DFT results

When RuCu2Al4 (#65) is calculated with MS2, the N(E) within ~0.2 eV of E_F is 0.278 states/eV per atom. We ran rVV10 on Pb2H2Cl4 (#14) and found that its m_h* (harmonic average over directions) is 1.160 m_e, its G_Hill is 5.28 GPa, its Young's modulus E in the Hill approximation is 14.13 GPa and its ν (Hill average) is 0.338. We ran r2SCAN on Pb4SrTe5 (#166) and found that its volume per atom is 35.6 Å³/atom. We ran PBEsol on B3Al3As2Sb4 (P3m1) and found that its N(E) within ~0.4 eV of E_F is 0.224 states/eV per atom, its G_Hill is 27.40 GPa, its Young's modulus E in the Hill approximation is 72.44 GPa, its elastic stiffness coefficient c11 is 86.98 GPa, its elastic stiffness coefficient c12 is 49.99 GPa and its elastic stiffness coefficient c13 is 44.08 GPa. When ordered Co2Si0.5Ge0.5 (#31) (fixed Ru4SiGe cell) is calculated with PBEsol, the calculated energy gap is 0.00 eV. We ran optB88-vdW on HfNbSiGe (#11) and found that its volume per atom is 17.2 Å³/atom. When ordered Ba0.5Ca0.5N2 (#5) (applied [001]–[010] shear of +3%) is calculated with PBEsol, the calculated energy gap is 0.00 eV. When Pb3SnS4 (Cmmm) (on the lattice of Pb3SnSe4) is calculated with MACE-MPA-0 (machine-learned potential), the bulk modulus K is 31 GPa.